Calculations on BaRu₂BP (I4mm, no. 107) with HISS yield an electronic density of states near the Fermi level (within about 0.2 eV) of 0.078 states/eV per atom.